formula  method  remark  mixing energy relative to Fe and Ni in the Im-3m structure [meV atom⁻¹]
D03 NiFe3  EAM (force field)  doubtful: the cell and its end members may not have kept one structure  51.22